DFT results

We ran DFT (r2SCAN) on monoclinic La4Pt2Au5 [P2/m, #10] and found that its lanthanum 5d occupation number per atom is 2.1, its La 5d-band center vs. EF (occupied states) is -3.02 eV, its lanthanum 4f occupation number per atom is 0.2, its La 4f-band center vs. EF (occupied states) is -2.72 eV, its platinum 5d occupation number per atom is 9.0 and its Pt 5d-band center vs. EF (occupied states) is -3.43 eV.
When MgSc2Te4 [Fd-3m] is calculated with r2SCAN+rVV10, the scandium 3d occupation number per atom is 1.6, the tellurium 5s occupation number per atom is 1.8, the Te 5s-band center vs. VBM (occupied states) is -10.61 eV, the tellurium 5p occupation number per atom is 4.9 and the Te 5p-band center vs. VBM (occupied states) is -2.18 eV.
When hexagonal CaAu2Zn3 [P6/mmm, #191] is calculated with DFT (r2SCAN), the gold 5d occupation number per atom is 9.8, the Au 5d-band center vs. EF (occupied states) is -5.03 eV, the zinc 3d occupation number per atom is 10 and the Zn 3d-band center vs. EF (occupied states) is -7.64 eV.
When PtScF7 [P21/c] is calculated with DFT (r2SCAN), the platinum 5d occupation number per atom is 7.3, the Pt 5d-band center vs. VBM (occupied states) is -3.29 eV, the scandium 3d occupation number per atom is 0.9, the Sc 3d-band center vs. VBM (occupied states) is -4.31 eV, the fluorine 2p occupation number per atom is 5.5 and the F 2p-band center vs. VBM (occupied states) is -3.55 eV.
We ran DFT (r2SCAN) on monoclinic Hf2TiN2 [C2/m, #12] and found that its hafnium 5d occupation number per atom is 2.6, its Hf 5d-band center vs. EF (occupied states) is -3.27 eV, its titanium 3d occupation number per atom is 2.7, its Ti 3d-band center vs. EF (occupied states) is -2.24 eV, its nitrogen 2p occupation number per atom is 4.1 and its N 2p-band center vs. EF (occupied states) is -5.49 eV.
When hexagonal Zr3Rh2CuAl3 [P-62m, #189] is calculated with DFT (r2SCAN), the aluminum 3p occupation number per atom is 2.4 and the Al 3p-band center vs. EF (occupied states) is -2.97 eV.
When CaLa2Cu9 [R-3m] is calculated with DFT (r2SCAN), the lanthanum 5d occupation number per atom is 2.7, the La 5d-band center vs. EF (occupied states) is -2.48 eV, the lanthanum 4f occupation number per atom is 0.2, the La 4f-band center vs. EF (occupied states) is -1.95 eV, the copper 3d occupation number per atom is 9.7 and the Cu 3d-band center vs. EF (occupied states) is -3.19 eV.
We ran DFT (r2SCAN) on orthorhombic Sm2Rh3Ge5 [Ibam, #72] and found that its germanium 4p occupation number per atom is 2.7 and its Ge 4p-band center vs. EF (occupied states) is -3.55 eV.
We ran r2SCAN+rVV10 on orthorhombic K2RuONI5 [Pnma, #62] and found that its potassium 3p occupation number per atom is 6.0, its K 3p-band center vs. VBM (occupied states) is -13.10 eV, its ruthenium 4d occupation number per atom is 6.8, its Ru 4d-band center vs. VBM (occupied states) is -2.52 eV, its oxygen 2p occupation number per atom is 3.9 and its O 2p-band center vs. VBM (occupied states) is -7.27 eV.
We ran r2SCAN+U on trigonal RbNiSbF6 [P3, #143] and found that its rubidium 4p occupation number per atom is 6.0, its Rb 4p-band center vs. VBM (occupied states) is -8.33 eV, its nickel 3d occupation number per atom is 8.1, its Ni 3d-band center vs. VBM (occupied states) is -2.36 eV, its antimony 5s occupation number per atom is 1.7 and its Sb 5s-band center vs. VBM (occupied states) is -5.54 eV.
We ran DFT (r2SCAN) on Ta4Zn5 [I4/mmm] and found that its tantalum 5d occupation number per atom is 4.4, its Ta 5d-band center vs. EF (occupied states) is -2.11 eV, its zinc 3d occupation number per atom is 9.9 and its Zn 3d-band center vs. EF (occupied states) is -7.33 eV.
We ran r2SCAN+rVV10 on triclinic C14H10IN3O2 [P-1, #2] and found that its nitrogen 2p occupation number per atom is 2.8, its N 2p-band center vs. VBM (occupied states) is -4.74 eV, its iodine 5p occupation number per atom is 4.9 and its I 5p-band center vs. VBM (occupied states) is -1.43 eV.
When orthorhombic BaYbCo4O7 [Pna21, #33] is calculated with r2SCAN+U, the barium 5p occupation number per atom is 5.9, the Ba 5p-band center vs. VBM (occupied states) is -11.99 eV, the ytterbium 5d occupation number per atom is 1.2, the Yb 5d-band center vs. VBM (occupied states) is -3.71 eV, the ytterbium 4f occupation number per atom is 13.1 and the Yb 4f-band center vs. VBM (occupied states) is -1.52 eV.
We ran DFT (r2SCAN) on orthorhombic Ce4O4S3 [Pbam, #55] and found that its sulfur 3p occupation number per atom is 4.6 and its S 3p-band center vs. EF (occupied states) is -2.75 eV.
When hexagonal K5Np3O12 [P-62m, #189] is calculated with r2SCAN+U, the potassium 3p occupation number per atom is 6.0, the K 3p-band center vs. EF (occupied states) is -12.03 eV, the neptunium 6d occupation number per atom is 1.7, the Np 6d-band center vs. EF (occupied states) is -3.55 eV, the neptunium 5f occupation number per atom is 3.6 and the Np 5f-band center vs. EF (occupied states) is -1.89 eV.
We ran r2SCAN+U on rhombohedral TlIn2NpI6 [R3, #146] and found that its thallium 6s occupation number per atom is 2.0, its Tl 6s-band center vs. VBM (occupied states) is -4.65 eV, its thallium 6p occupation number per atom is 0.9, its indium 5s occupation number per atom is 2.0, its In 5s-band center vs. VBM (occupied states) is -2.79 eV and its indium 5p occupation number per atom is 0.9.
We ran DFT (r2SCAN) on tetragonal Ce2VCdAs2O2 [P-4m2, #115] and found that its cadmium 4d occupation number per atom is 9.9, its Cd 4d-band center vs. EF (occupied states) is -9.70 eV, its arsenic 4s occupation number per atom is 1.7, its As 4s-band center vs. EF (occupied states) is -11.45 eV, its arsenic 4p occupation number per atom is 4.1 and its As 4p-band center vs. EF (occupied states) is -3.19 eV.
We ran DFT (r2SCAN) on monoclinic Cs2Pa3IrO12 [C2/m, #12] and found that its iridium 5d occupation number per atom is 5.7, its Ir 5d-band center vs. VBM (occupied states) is -5.69 eV, its oxygen 2p occupation number per atom is 4.6 and its O 2p-band center vs. VBM (occupied states) is -2.27 eV.
When monoclinic K3Sc2MoO6 [C2/m, #12] is calculated with r2SCAN+U, the potassium 3p occupation number per atom is 5.9, the K 3p-band center vs. VBM (occupied states) is -13.77 eV, the scandium 3d occupation number per atom is 1.2, the Sc 3d-band center vs. VBM (occupied states) is -3.48 eV, the molybdenum 4d occupation number per atom is 4.1 and the Mo 4d-band center vs. VBM (occupied states) is -2.55 eV.
When triclinic C9H20O4S2 [P-1, #2] is calculated with r2SCAN+rVV10, the carbon 2p occupation number per atom is 3.2, the C 2p-band center vs. VBM (occupied states) is -3.72 eV, the hydrogen 1s occupation number per atom is 0.7, the H 1s-band center vs. VBM (occupied states) is -4.19 eV, the oxygen 2p occupation number per atom is 4.8 and the O 2p-band center vs. VBM (occupied states) is -2.20 eV.
When rhombohedral Sc4MgGa3 [R-3m, #166] is calculated with DFT (r2SCAN), the scandium 3d occupation number per atom is 1.9, the Sc 3d-band center vs. EF (occupied states) is -1.67 eV, the gallium 4s occupation number per atom is 1.3, the Ga 4s-band center vs. EF (occupied states) is -6.64 eV, the gallium 4p occupation number per atom is 2.7 and the Ga 4p-band center vs. EF (occupied states) is -2.34 eV.
When trigonal Eu3Cu2Zn2P4 [P-3m1, #164] is calculated with DFT (r2SCAN), the europium 5d occupation number per atom is 1.7, the europium 4f occupation number per atom is 6.8, the Eu 4f-band center vs. EF (occupied states) is -0.34 eV, the copper 3d occupation number per atom is 9.7, the Cu 3d-band center vs. EF (occupied states) is -3.56 eV and the zinc 3d occupation number per atom is 10.
We ran r2SCAN+rVV10 on cubic antiperovskite K3AuO and found that its potassium 3p occupation number per atom is 6.0, its K 3p-band center vs. VBM (occupied states) is -13.79 eV, its gold 5d occupation number per atom is 9.9, its Au 5d-band center vs. VBM (occupied states) is -3.39 eV, its oxygen 2p occupation number per atom is 5.3 and its O 2p-band center vs. VBM (occupied states) is -0.46 eV.
When orthorhombic SrPd2Sb [Pnma, #62] is calculated with DFT (r2SCAN), the palladium 4d occupation number per atom is 9.5, the Pd 4d-band center vs. EF (occupied states) is -3.01 eV, the antimony 5s occupation number per atom is 1.6, the Sb 5s-band center vs. EF (occupied states) is -10.14 eV, the antimony 5p occupation number per atom is 3.8 and the Sb 5p-band center vs. EF (occupied states) is -3.45 eV.